Simulation summary

At the r2SCAN+rVV10 level, the reaction C-C + HBr → C-Br + H-C of one molecule with one C-C bond in C<sub>96</sub>H<sub>54</sub> model of a-C:H at 36 at% H (at one 1.57 Å bond picked as typical, with the attacked C bonded to 1 H and 3 C, and the leaving C to 4 C at angles of 98°, 104° and 121° to the bond, in the product) (remark: the glass is a bond-switching model; the product is barely a minimum) shows a Bader charge on the attacked C atom of -0.07 e, a Bader effective charge of the departing C atom of 0.03 e, a Bader charge q of the Br from the incoming molecule of -0.20 e and a transferred-H Bader charge of -0.01 e.